Computed values

Formula	Space group	System	Functional	Remark	Result
wurtzite InN	No. 186	+0.5% equibiaxial strain in (0001)	GFN1-xTB (tight binding)	-	energy relative to the unstrained cell 0.365 meV/atom; mean in-plane stress, positive in tension 0.671 GPa
CdZnHg2Te4	P-42m	+2% uniaxial strain along [001]	CHGNet 0.3.0 (machine-learned potential)	-	energy relative to the unstrained cell 0.189 meV/atom; uniaxial stress, positive in tension 0.109 GPa
ordered InAs₀.₅Sb₀.₅	No. 115	+1% equibiaxial strain in (001)	DFT-PBEsol	doubtful	energy relative to the unstrained cell 1.120 meV/atom
HfCoNiSi2	I-4m2	+3% uniaxial strain along [001], other dimensions held	MACE-MPA-0 (machine-learned potential)	-	energy relative to the unstrained cell 9.835 meV/atom; uniaxial stress, positive in tension 7.569 GPa
ScYAl2N4	P2/m	-4.5% biaxial strain in the (010) plane	SevenNet-0+D3(BJ) (machine-learned potential)	-	energy relative to the unstrained cell 53.76 meV/atom; mean in-plane stress, positive in tension -18.67 GPa
ordered Mg₀.₅Cd₀.₂₅Zn₀.₂₅O	No. 12	+2% biaxial strain in (100), no Poisson relaxation	DFT (LDA)	doubtful: it includes the strain energy of another functional's geometry	energy relative to the unstrained cell 20.31 meV/atom
In₃Ga₂AlN₆	No. 156	+1.5% [112̄0] uniaxial strain	PET-OMat-S (machine-learned potential)	-	energy relative to the unstrained cell 1.832 meV/atom; uniaxial stress, positive in tension 2.828 GPa
NaNbS₂	No. 194	-2.25% equibiaxial strain in (0001)	DFT-PBE	-	energy relative to the unstrained cell 11.96 meV/atom; mean in-plane stress, positive in tension -4.651 GPa
WSTe	No. 187	+2.4% [112̄0] uniaxial strain	DFT (LDA)	doubtful: it includes the strain energy of another functional's geometry	energy relative to the unstrained cell 8.723 meV/atom
InAlO₃	No. 74	+1% equibiaxial strain in (010)	CHGNet 0.3.0+D3(BJ) (machine-learned potential)	-	energy relative to the unstrained cell 2.220 meV/atom; mean in-plane stress, positive in tension 3.506 GPa
TlGaSeTe	Fmmm	+0.8% uniaxial strain along [100]	PET-OMAD-S (machine-learned potential)	-	energy relative to the unstrained cell 0.345 meV/atom; uniaxial stress, positive in tension 0.507 GPa
HfTiGe2Si2	F222	-3% uniaxial strain along [100]	PET-OMat-S (machine-learned potential)	-	energy relative to the unstrained cell 11.22 meV/atom; uniaxial stress, positive in tension -7.662 GPa
NbOI₂	No. 5	-3% [001] uniaxial strain	r2SCAN+rVV10	-	energy relative to the unstrained cell 7.542 meV/atom; uniaxial stress, positive in tension -3.045 GPa
ordered W₀.₅Mo₀.₅Se₂	No. 51	+1% biaxial strain in (001), no Poisson relaxation	GFN1-xTB (tight binding)	-	energy relative to the unstrained cell 1.479 meV/atom; mean in-plane stress, positive in tension 1.184 GPa
rock-salt TiN	Fm-3m	+2% uniaxial strain along [001], other dimensions held	GFN1-xTB (tight binding)	-	energy relative to the unstrained cell 4.490 meV/atom; uniaxial stress, positive in tension 6.936 GPa
HgTe	No. 216	strained +1.5% in shear between [110] and [001]	DFT-PBE	-	energy relative to the unstrained cell 0.449 meV/atom; shear stress 0.263 GPa
ordered W₀.₁₂₅Mo₀.₈₇₅N	No. 187	+1.6% biaxial strain in (0001), no Poisson relaxation	PET-OMat-S (machine-learned potential)	-	energy relative to the unstrained cell 12.74 meV/atom; mean in-plane stress, positive in tension 12.12 GPa
ordered Sn₀.₅Si₀.₅O₂	No. 9	+2.4% [010] uniaxial strain, lateral dimensions fixed	DFT-r2SCAN	-	energy relative to the unstrained cell 1.185 meV/atom; uniaxial stress, positive in tension 1.328 GPa
Ga₆P₅As	No. 115	+1% [100] uniaxial strain	GFN1-xTB (tight binding)	-	energy relative to the unstrained cell 0.682 meV/atom; uniaxial stress, positive in tension 0.958 GPa
ordered InSe₀.₅S₀.₅	-	free-standing 2D crystal, +2.4% in-plane biaxial strain	DFT (LDA)	-	energy relative to the unstrained cell 8.437 meV/atom; mean in-plane stress, positive in tension 1.740 N/m
Ge₂BiSbS₅	No. 8	-0.5% [001] uniaxial strain	DFT-r2SCAN	-	energy relative to the unstrained cell 0.136 meV/atom; uniaxial stress, positive in tension -0.279 GPa
trigonal Te	P3121	+1% uniaxial strain along [11-20]	PBE+D3	-	energy relative to the unstrained cell 0.297 meV/atom; uniaxial stress, positive in tension 0.277 GPa
YNbN₂S	No. 187	-0.5% [0001] uniaxial strain	DFT-PBEsol	-	energy relative to the unstrained cell 0.235 meV/atom; uniaxial stress, positive in tension -0.913 GPa
CdZn₂O₃	No. 8	+1% [010] uniaxial strain	PET-OMat-S (machine-learned potential)	-	energy relative to the unstrained cell 0.409 meV/atom; uniaxial stress, positive in tension 0.942 GPa